Computed values

According to r²SCAN+D3(BJ), Ga3AlN2P2 (Cm) has a m_e* of 0.17 m₀.
At the rev-vdW-DF2 level, Br3CdRb (Pm-3m) shows a m_e* of 0.15 m₀.
According to r²SCAN, LaNbO8ScTa (Cm) has a m_e* of 1.77 m₀.
According to optB88-vdW, MoSe4W (Pmma) has a m_e* of 0.70 m₀.
According to rVV10, BrIIn2 (Amm2) has a m_e* of 0.21 m₀.
According to LDA, Sc2TiSiO7 (Cm) (remark: doubtful) has a m_e* of 3.61 m₀.
According to PBE+D3(BJ), CGe2N4O2Si (P1) has a m_e* of 0.58 m₀.
According to r²SCAN+D3(BJ)-ATM, Cs4SnGeCl12 (R-3m) has a m_e* of 0.65 m₀.
According to GGA-PBE, N4Nb3O4Ta (Cm) has a m_e* of 1.35 m₀.
At the GGA-PBE level, CoCs4MnS4 (I222) (remark: doubtful) shows a m_e* of 4.83 m₀.
At the r²SCAN level, GeSeSnTe (Cm) shows a m_e* of 0.18 m₀.
At the rev-vdW-DF2 level, MoS4Se3TeW3 (Pm) (remark: doubtful) shows a m_e* of 0.61 m₀.
At the r²SCAN level, AlGa2InSb4 (Cm) shows a m_e* of 0.04 m₀.
According to r²SCAN, S3SeSn4 (Pm) has a m_e* of 0.23 m₀.
According to GGA-PBEsol, Ge2Hf3O16Si2Sn (P1) has a m_e* of 1.23 m₀.
According to GGA-PBEsol, Al2InO6Sc (R3) has a m_e* of 0.41 m₀.
According to LDA, Cs3CuO (P6_3/mmc) has a m_e* of 0.61 m₀.
At the GGA-PBE level, La2HfZrO7 (Imma) (remark: doubtful) shows a m_e* of 1.07 m₀.
At the rVV10 level, an atomically thin sheet of GeSSeSn (Pm) (2 layers) (remark: doubtful) shows a m_e* of 0.52 m₀.
According to r²SCAN, InAlO3 (Cm) has a m_e* of 0.29 m₀.
At the r²SCAN level, As2Ga2In3P3 (Cm) shows a m_e* of 0.05 m₀.
At the rVV10 level, PdPt3Si3SnTi4 (R3m) shows a m_e* of 0.59 m₀.
At the r²SCAN level, Cd6SSe2Te3 (Cm) shows a m_e* of 0.10 m₀.
According to LDA, Al4InSb5 (R3m) (remark: doubtful) has a m_e* of 0.07 m₀.